First-principles data

crystal, symmetry, method, lowest intraband plasma frequency over all polarization directions [eV], "maximum directional plasma frequency ωp,max [eV]", root-mean-square Fermi speed ⟨v_F²⟩^(1/2) [10⁵ m/s], resistivity scaling figure of merit ρ0 × λ [10⁻¹⁶ Ω m²], (ρλ)_min (best transport axis) [10⁻¹⁶ Ω m²], ρ0λ along the worst transport axis [10⁻¹⁶ Ω m²]
rock-salt SnSb, -, r²SCAN, 8.67, 8.67, 14.38, 9.9, 9.9, 9.9
LaRh2Si2, I4/mmm, r²SCAN, 3.45, 5.07, 4.69, 15.8, 11.0, 20.3
Fe3Ge, Pm-3m, PBE, 3.63, 3.63, 2.93, 11.7, 11.7, 11.7
cubic RhSi, P2_13, r²SCAN, 1.44, 1.44, 2.85, 77.2, 77.2, 77.2